{"compound": "Ni₆OF₁₁", "space_group": "Amm2", "method": "r²SCAN+U shifted to the HSE06 gap", "n (E ∥ a, λ = 589 nm)": 1.68, "n (E ∥ b, λ = 589 nm)": 1.58, "nc(589 nm)": 1.72}
{"compound": "Pd₇InS₂", "space_group": "I4/mmm", "method": "DFT (r2SCAN)", "unscreened Drude plasma frequency ħω_p [eV]": 3.40, "lowest principal unscreened plasma frequency [eV]": 3.17, "first (lowest) plasmon energy [eV]": 14.95, "plasmonic figure of merit −ε′/ε″ at 633 nm": 0.24, "total solar absorptance of an opaque surface [%]": 40, "T_lum (film thickness 10 nm) [%]": 27}
{"compound": "Ba₂Au₄ZnGa₃", "space_group": "P4̄m2", "method": "DFT (r2SCAN)", "ε″ (interband, 0.5 eV)": 58, "ε″ (interband, 0.75 eV)": 33, "ε″ (interband, 1 eV)": 32, "ε″ (interband, 1.25 eV)": 27, "ε″ (interband, 1.5 eV)": 29, "ε″ (interband, 2 eV)": 22}
{"compound": "potassium selenate tellurate", "space_group": "C2/c", "method": "DFT (r2SCAN)", "effective mass of electrons at an angle of 3° to the crystallographic c axis [m_0]": 0.67, "conduction-band effective mass 3° off the bc-plane normal [m_0]": 0.72, "b-axis electron effective mass [m_0]": 0.75}
{"compound": "Rb₂RhO₄", "space_group": "C2/m", "method": "DFT (r2SCAN)", "splitting between the top valence band and the next same-spin band [eV]": 0.00}
{"compound": "NbNiCu", "space_group": "P6̄m2", "method": "DFT (r2SCAN)", "CIELAB lightness L*": 81, "a* (CIELAB colour)": -3, "color parameter b*": -5, "chroma C*": 6}
{"compound": "C₃₀H₁₆CuN₆O₂", "space_group": "P1̄", "method": "r²SCAN+rVV10", "VB effective density of states at 300 K [cm⁻³]": 1.3e+20, "splitting between the top valence band and the next same-spin band [eV]": 0.27, "depth of the opposite-spin valence-band top below the VBM [eV]": 0.06}
{"compound": "Pd₂Au₂Sn", "space_group": "Imma", "method": "hybrid DFT (HSE06)", "computed VBM–CBM gap [eV]": 0.0}
{"compound": "Ba₃CaSn₂O₆", "space_group": "P3̄m1", "method": "DFT (r2SCAN)", "electric field gradient Vzz at Ca [×10²¹ V/m²]": -1.22, "ηQ(Ca)": 0.00, "Ca NQCC (absolute value) [MHz]": 1.21, "highest-frequency Ca NQR line [MHz]": 0.259, "electric field gradient Vzz at Sn [×10²¹ V/m²]": -25.6, "ηQ(Sn)": 0.00}
{"compound": "Y₂InGa", "space_group": "P4/mmm", "method": "DFT (r2SCAN)", "ε″ (interband, 0.5 eV)": 39, "ε″ (interband, 0.75 eV)": 38, "ε″ (interband, 1 eV)": 36, "ε″ (interband, 1.25 eV)": 28, "ε″ (interband, 1.5 eV)": 21, "ε″ (interband, 2 eV)": 21}
{"compound": "Tl₃La₂DyTe₆", "space_group": "C2/m", "method": "r²SCAN+rVV10", "closest Dy–Te contact distance [angstrom]": 3.10, "closest La–Te contact distance [angstrom]": 3.22, "closest Tl–Te contact distance [angstrom]": 3.43}
{"compound": "Na3Fe(SO4)3", "space_group": "R-3", "method": "r²SCAN+U", "formation energy per atom [eV atom⁻¹]": -1.9}